crystal & case & theory & remark & result \\
\hline
F-covered TiN(111) with all sites of the next N plane occupied by F & reaction F* + Hf(NEtMe)4 → NEtMe* + HfF(NEtMe)3 (Hf(NEtMe)4 = tetrakis(ethylmethylamido)hafnium), 0.93 nm² periodic slab model & rev-vdW-DF2//r2SCAN+rVV10 & not checked against measurements & E(adsorbed products) − E(separated reactants) -0.10 eV; reaction energy to the fully separated products, referenced to the separated reactants 0.56 eV; ΔE$_{des}$ (gaseous product) 0.65 eV \\
hydroxyl-covered ($\bar{1}$11) face of monoclinic-phase HfO$_{2}$ with 2.3 singly coordinated and 2.3 bridging OH species per nm² & reaction O-H* + MoCl5 → O-MoCl4* + HCl (with that O pulled off the surface), 1.31 nm² surface unit cell, gas-phase pressure of 10 Pa & transition-state theory on rev-vdW-DF2//r2SCAN+rVV10 & not checked against measurements; other bonds change too; with estimated vibrations & Arrhenius desorption energy E$_{des}$ of the gaseous product, T = 250 °C 0.31 eV; base-10 logarithm of the product desorption rate constant in s⁻¹ at 250 °C 12.2 \\
bare Ru(0001) & (tert-butylimido)tris(dimethylamido)tantalum adsorbed on a full inhibitor layer of butanethiol (bound by BuSH → C4H9S* + ½ H2; 5.7 per nm²), 1.57 nm² cell, gas at 10 Pa & transition-state theory on rev-vdW-DF2//r2SCAN+rVV10 & not checked against measurements; with estimated vibrations & base-10 logarithm of the equilibrium fractional coverage of the intact adsorbate at 250 °C, without reactions -10.6 \\
clean tetragonal W$_{2}$N(001) with a β-Mo$_{2}$N-type structure & MoCl5 adsorbed, 1.46 nm² surface unit cell, gas-phase pressure of 10 Pa & transition-state theory on rev-vdW-DF2//r2SCAN+rVV10 & not checked against measurements; its electronic state is in doubt; the slab has a lower form & base-10 logarithm of the equilibrium fractional coverage of the intact adsorbate at 250 °C, without reactions 0.0 \\
hexagonal-phase La$_{2}$O$_{3}$(0001) hydroxylated to 10.0 OH groups/nm² & reaction HfCl4 → HfCl3* + Cl* at a full inhibitor layer of aniline (bound by aniline + OH* → C6H6N* + H2O; 3.3 per nm²), less one molecule per cell,, 1.20 nm² periodic slab model & rev-vdW-DF2//r2SCAN+rVV10 & not checked against measurements; other bonds change too; the inhibitors move aside, over an unknown barrier; the slab has a lower form; the surface has many forms, and lower ones may exist & E(adsorbed products) − E(separated reactants) -1.90 eV \\
clean (110) surface of tungsten & reaction C8H20NSi* + H2 → SiMe2(nBu)(NMe2) + H* at a full inhibitor layer of butyl(dimethylamino)dimethylsilane (bound by SiMe2(nBu)(NMe2) → SiC8H20N* + ½ H2; 2.0 per nm²), 1.48 nm² periodic slab model & r2SCAN+rVV10 & - & H–C separation at the saddle point for the bond that forms 1.35 Å; H-H distance at the transition state, for a bond that the reaction breaks 2.50 Å; C-W interatomic distance at the TS geometry (min. of 3 bonds broken in the reaction) 2.47 Å; longest of the 3 scissile C–W bond lengths in the TS geometry 3.64 Å; d$_{TS}$(N–W) of the bond cleaved in the reaction 2.41 Å; lower bound on the saddle-point imaginary frequency 862 cm⁻¹ \\
(110) face of molybdenum with a half monolayer of atomic oxygen adsorbed in threefold hollow positions (2×1 periodicity) & reaction Ru(EtCp)2 → C14H17Ru* + H* (by C-H scission, on the surface's metal atoms; Ru(EtCp)2 = bis(ethylcyclopentadienyl)ruthenium) at a full inhibitor layer of aniline (bound by aniline → C6H6N* + ½ H2; 3.9 per nm²), 1.82 nm² surface unit cell, gas-phase pressure of 10 Pa & transition-state theory on r2SCAN+rVV10 & not checked against measurements; assumes that the H is carried off; with estimated vibrations & log10 of the site-normalized net reaction rate in s⁻¹ at 150 °C, with competing channels neglected -29.3; log10 of the site-normalized net reaction rate in s⁻¹ at 250 °C, with competing channels neglected -23.9; log10 of the site-normalized net reaction rate in s⁻¹ at 350 °C, with competing channels neglected -20.2 \\
(101)-oriented α-cristobalite SiO$_{2}$ with surface Si–H species at an areal density of 4.9 nm⁻² & reaction Si-H* + Hf(NEtMe)4 → Si-NEtMe* + HfH(NEtMe)3 (Hf(NEtMe)4 = tetrakis(ethylmethylamido)hafnium), 1.63 nm² periodic slab model & optB88-vdW//r2SCAN+rVV10 & r2SCAN+rVV10 missed its lab check on barriers; an unconfirmed saddle & activation barrier relative to the adsorbed state 0.66 eV; transition-state energy referenced to the reactants at infinite separation -0.30 eV \\
clean (111) surface of copper & reaction Ru(tmm)(CO)3 → Ru(CO)3* + tmm* (Ru(tmm)(CO)3 = tricarbonyl(trimethylenemethane)ruthenium) at a full inhibitor layer of octylphosphonic acid (bound by OctPO3H2 → PC8H18O3* + ½ H2; 5.4 per nm²), less one molecule per cell,, 1.48 nm² surface unit cell, gas-phase pressure of 10 Pa & transition-state theory on r2SCAN+rVV10 & not checked against measurements; a surface atom is drawn up, over an unknown barrier; from a constrained structure, not a true saddle; its electronic state is in doubt; the inhibitors move aside, over an unknown barrier; the reference layer relaxed to a lower form; with estimated vibrations & k$_{B}$ T² d ln k/dT for the reaction from the adsorbed state at 250 °C 3.81 eV; log10 of the prefactor of the reaction from the adsorbed state in s⁻¹ at 250 °C 13.3; log10(k/s⁻¹) from the adsorbed state at 250 °C -23.4; log10 of the reactive sticking probability at 250 °C -38.5 \\
amorphous Al$_{2}$O$_{3}$ surface with 7.2 F atoms per nm² & MoCl5 adsorbed on a full inhibitor layer of aniline (bound by aniline → aniline*; 0.9 per nm²), 1.11 nm² surface unit cell, gas-phase pressure of 10 Pa & transition-state theory on HSE06-D3(BJ)//r2SCAN+rVV10 & not checked against measurements; one patch of a glass that a learned potential made; the slab has a lower form; with estimated vibrations & base-10 logarithm of the equilibrium fractional coverage of the intact adsorbate at 400 °C, without reactions -6.7 \\
amorphous WO3 with 4.1 OH per nm² (a model of tungsten's native oxide), carrying the product of O-H* + MoO2Br2 → O-MoO2Br* + HBr & reaction MoO2Br* + H2 → MoHOBr(OH)*, 1.46 nm² cell, gas at 10 Pa & transition-state theory on r2SCAN+rVV10 & not checked against measurements; one patch of a glass that a learned potential made; the product can fall back, so it assumes a further step that takes 1 s; with estimated vibrations & log10 of the site-normalized net reaction rate in s⁻¹ at 150 °C, with competing channels neglected -15.0; log10 of the site-normalized net reaction rate in s⁻¹ at 250 °C, with competing channels neglected -14.3; log10 of the site-normalized net reaction rate in s⁻¹ at 350 °C, with competing channels neglected -13.9; log10 of the site-normalized net reaction rate in s⁻¹ at 450 °C, with competing channels neglected -13.6 \\
clean (0001) surface of cobalt & reaction Hf(NMe2)4 → C8H23HfN4* + H* (by C-H scission; Hf(NMe2)4 = tetrakis(dimethylamido)hafnium) at a full inhibitor layer of butylphosphonic acid (bound by BuPO3H2 → PC4H10O3* + ½ H2; 5.4 per nm²), less one molecule per cell,, 1.47 nm² surface unit cell, gas-phase pressure of 10 Pa & transition-state theory on optB88-vdW//r2SCAN+rVV10 & not checked against measurements; from a constrained structure, not a true saddle; with estimated vibrations & log10(k/s⁻¹) from the adsorbed state at 250 °C -32.1 \\
AlN(0001), with NH2 on three in four of the top Al atoms and NH3 on the rest, carrying the product of N-H* + MoO2(acac)2 → N-MoO(OH)(acac)2* & reaction MoO(OH)(acac)2* + H2 → (MoO(OH)(acac)2·H2)* (with its H-H bond parted), 1.00 nm² cell & r2SCAN+rVV10 & not checked against measurements; its electronic state is in doubt; the path was followed in a higher electronic state; the polar slab has an unscreened field; the precursor's own reaction is doubtful; the reference surface relaxed to a lower form & E(adsorbed products) − E(separated reactants) 0.07 eV \\
clean (111) surface of rhodium & tetrakis(dimethylamido)hafnium adsorbed on a full inhibitor layer of butanethiol (bound by BuSH → C4H9S* + ½ H2; 7.0 per nm²), less one molecule per cell,, 0.99 nm² periodic slab model & r2SCAN+rVV10 & r2SCAN+rVV10's magnetism here may be an artefact; the reference layer relaxed to a lower form & nearest-neighbor distance from the molecule's Hf to inhibitor H 3.33 Å; precursor Hf height above the top non-hydrogen atom of the undisturbed layer 3.9 Å; net charge of the adsorbed molecule by Bader charge analysis 0.01 e \\
amorphous Si3N4 with 4.3 NH2 and 4.3 NH per nm² & HfCl4 adsorbed on a full inhibitor layer of pinacolborane (bound by HBpin + H* → BC6H12O2* + H2; 1.7 per nm²), 1.16 nm² cell & transition-state theory on HSE06-D3(BJ)//r2SCAN+rVV10 & not checked against measurements; one patch of a glass that a learned potential made; the slab has a lower form; with estimated vibrations & Arrhenius activation energy for molecular desorption (250 °C) 1.90 eV; log10(k$_{des}$/s⁻¹) for molecular desorption at 150 °C -4.3; log10(k$_{des}$/s⁻¹) for molecular desorption at 250 °C 0.1; log10(k$_{des}$/s⁻¹) for molecular desorption at 350 °C 3.0 \\
amorphous MoO3 with 4.1 OH per nm² (a model of molybdenum's native oxide) & reaction Ru(EtCp)2 → C14H17Ru* + H* (by C-H scission, and then H2O leaves to the gas; Ru(EtCp)2 = bis(ethylcyclopentadienyl)ruthenium) at a full inhibitor layer of 3-hexyne (bound by hexyne + H* → C6H11*; 2.7 per nm²), less one molecule per cell,, 1.46 nm² cell, gas at 10 Pa & transition-state theory on HSE06-D3(BJ)//r2SCAN+rVV10 & not checked against measurements; from a constrained structure, not a true saddle; one patch of a glass that a learned potential made; with estimated vibrations & k$_{B}$ T² d ln k/dT for the reaction from the adsorbed state at 250 °C 1.28 eV; log10(k/s⁻¹) from the adsorbed state at 250 °C 1.3; log10(k_−1/s⁻¹) for the reverse step at 250 °C 1.3; log10 of the reactive sticking probability at 250 °C -10.0 \\